First-principles data

## monoclinic K₂PbZrTe₄ (P2/m), neutral missing lead atom, relative to the pure elements, supercell of 32 atoms
HSE06 results
remark: doubtful: it includes the strain energy of another functional's geometry
defect formation enthalpy ΔH_f: 2.81 eV

## rhombohedral Ga₆AlAsSb₆ (R3m), neutral aluminum antisite on the antimony site (site 5 of 6), relative to the pure elements, supercell of 42 atoms
HSE06 results
remark: doubtful: it includes the strain energy of another functional's geometry
defect formation enthalpy ΔH_f: 2.12 eV

## RhGaSe3, neutral Rh vacancy in a sheet, 20-atom cell, from the pure elements
PBEsol results
remark: doubtful: the cell, or its vacuum, may be too small for this result
defect formation enthalpy ΔH_f: 2.16 eV

## trigonal CaMg₂AsSb (P3m1), neutral calcium antisite on the magnesium site (4-fold site), relative to the pure elements, supercell of 45 atoms
HSE06 results
remark: doubtful: it includes the strain energy of another functional's geometry
defect formation enthalpy ΔH_f: -0.09 eV